## NaSnP in P63mc, (10-10) plane strained biaxially by +3%, remaining dimensions unchanged
AM05 results
hole effective mass m_h* harmonically averaged over directions: 0.472 m0
strain energy per atom: 8.858 meV per atom
mean in-plane normal stress in the tension-positive convention: 1.931 GPa